We ran r2SCAN on orthorhombic ScNp2O6 in Immm, no. 71 and found that its max. atomic moment is 2.38 μ_B, its μ_0M_s is 0.53 T and its ferromagnetic stabilization energy relative to the lowest competing magnetic order is 4 meV per magnetic atom. When monoclinic La2HgMnO6 in P2_1/c, no. 14 is calculated with PBE, the max. atomic moment is 2.42 μ_B, the μ_0M_s is 0.00 T and the ferromagnetic stabilization energy relative to the lowest competing magnetic order is -1 meV per magnetic atom.